First-principles data

One impact of a neutral 15 eV Ar atom on Cl-dosed clean Cu(111), 9.1 Cl atoms/nm² (normal incidence, aimed at a point 0.1 Å from the middle of the widest gap between the top atoms, trajectory passing 0.09 Å from a Cu atom 0.5 Å below the top and 1.39 Å from a Cu atom 2.5 Å below the top, slab at 0 K, depth measured down from the host's highest atom, negative above it) was studied in r2SCAN molecular dynamics (remark: one trajectory, not a mean), where its projectile kinetic energy Ek at time 1.3 fs equals 15.06 eV, its projectile kinetic energy Ek at time 8.9 fs equals 15.01 eV, its projectile kinetic energy Ek at time 16.6 fs equals 14.82 eV, its projectile kinetic energy Ek at time 24.3 fs equals 13.86 eV, its projectile kinetic energy Ek at time 34.9 fs equals 1.40 eV and its projectile kinetic energy Ek at time 60.2 fs equals 2.11 eV.
One impact of a neutral 25 eV Ar atom on Cl-modified Si(100) (13.5 Cl nm⁻² added to the bare p(2×2) buckled-dimer reconstruction) (incidence ⊥ surface, Cl 1.76 Å off the incident axis at depth 2.7 Å, Si 1.50 Å off it at depth 7.7 Å, slab T = 0 K, depth from the top host atom (+ below, − above)) was studied in r2SCAN molecular dynamics (remark: one trajectory, not a mean), where its projectile kinetic energy Ek at time 1.2 fs equals 25.02 eV, its projectile kinetic energy Ek at time 7.1 fs equals 24.95 eV, its projectile kinetic energy Ek at time 13 fs equals 24.52 eV, its projectile kinetic energy Ek at time 19.1 fs equals 23.27 eV, its projectile kinetic energy Ek at time 25.3 fs equals 21.48 eV and its projectile kinetic energy Ek at time 31.7 fs equals 20.60 eV.
Within r2SCAN molecular dynamics, one impact of a neutral 25 eV Ar atom on hydroxylated monoclinic HfO2(-111), with 2.3 terminal OH and 2.3 bridging OH per nm², after adding 6.1 HF per nm² (incident along the normal, aimed at a point 0.1 Å from the highest Hf atom, on a line that passes 1.56 Å from H 0.9 Å above the top and 1.62 Å from H 0.8 Å above the top, slab at 0 K, depths below the host's highest atom, negative above it) (remark: the total energy wasn't well conserved; one trajectory, not a mean) is found to have a projectile kinetic energy Ek at time 42.8 fs of 3.80 eV, a projectile kinetic energy Ek at time 58.7 fs of 2.42 eV, a projectile kinetic energy Ek at time 96.1 fs of 2.09 eV, a projectile kinetic energy Ek at time 160.9 fs of 0.97 eV, a projectile kinetic energy Ek at time 282.1 fs of 0.13 eV and a projectile kinetic energy Ek at time 362.7 fs of 0.12 eV.
One impact of a neutral 25 eV Ar atom on β-Si3N4(0001) with 6.0 NH2 and 6.0 NH per nm², after adding 5.3 HCl per nm² (incident along the normal, aimed at a point 0.1 Å from the highest Si atom, on a line that passes 1.22 Å from H 4.1 Å above the top and 0.33 Å from H 3.1 Å above the top, slab at 0 K, depths below the host's highest atom, negative above it) was studied in r2SCAN molecular dynamics (remark: the total energy wasn't well conserved; one trajectory, not a mean), where its projectile kinetic energy Ek at time 1.2 fs equals 25.01 eV, its projectile kinetic energy Ek at time 7.1 fs equals 24.97 eV, its projectile kinetic energy Ek at time 13 fs equals 24.34 eV, its projectile kinetic energy Ek at time 19 fs equals 21.00 eV, its projectile kinetic energy Ek at time 24 fs equals 15.35 eV and its projectile kinetic energy Ek at time 26.5 fs equals 12.88 eV.